| Crystal | Case | Functional | Remark | Most stable defect charge state with the Fermi energy at the amorphous HfO2 valence-band edge [e] | Defect charge state with the Fermi level at the conduction band edge of amorphous HfO2 [e] |
|---|---|---|---|---|---|
| missing O atom with H added, near the boundary of amorphous HfO2 on amorphous Al2O3 | 5.5 Å into the amorphous HfO2 from interface 1 | HISS | one site in one model; shallow levels aren't counted; the passivant doesn't stay bonded at the defect; includes a wider rearrangement of the stack | 3 | 1 |